First-principles data

HSE06 on r2SCAN geometries run on amorphous InGaZnO4, In atom (bonded to 5 O; 3.90 Å from the defect) at an O vacancy holding one H (charge -1; as H on metal; the missing O was bonded to 1 In, 1 Ga and 2 Zn; nearest metals Ga at 2.0 Å, In at 2.1 Å, Zn at 2.3 Å, Zn at 2.4 Å and In at 3.6 Å) (remark: such values missed their lab check, which had only other elements; a learned potential made the glass; it may ionize in a larger cell; metals trap two of the electrons, and in HSE06 such forms are almost never as stable as charge +1) finished: quadrupole coupling C_Q of ¹¹⁵In = 164 MHz